Simulation summary

1. a-InGaZnO (In:Ga:Zn = 1:4:1), O atom (bonded to 2 Ga and 1 Zn at 1.78 to 2.22 Å), undefected host, quenched structure no. 5: r2SCAN (remark: such values missed their lab check; a learned potential made the glass) ¹⁷O quadrupole coupling constant (C_Q) 5.15 MHz, asymmetry parameter of the nuclear quadrupole interaction 0.80